Calculated properties

| Formula | System | Functional | Remark | Segregation energy at the most stable site, relative to a substitutional site in bulk Ru (negative = favorable segregation) [eV] |
|---|---|---|---|---|
| Pt at the (11-22)[1-100] symmetric tilt grain boundary in hcp Ru | one solute atom per 0.95 nm² | GGA-PBEsol | the same calculation in r2SCAN missed its lab check | -0.17 |